Computed values

RuCo<sub>2</sub>NiSi<sub>8</sub> (R3m)
functional: GFN1-xTB (tight binding)
volume: 14.6 Å³ per atom

Fe<sub>2</sub>CoPt (R3m)
functional: PET-OMat-S (machine-learned potential)
volume: 12.8 Å³ per atom

MgSnN2 (P3m1)
functional: PET-OMat-S (machine-learned potential)
energy of formation: -0.30 eV per atom

ScTaC<sub>2</sub> (P6<sub>3</sub>/mmc)
functional: PW91
remark: doubtful: it includes the strain energy of another functional's geometry
energy of formation: -0.70 eV per atom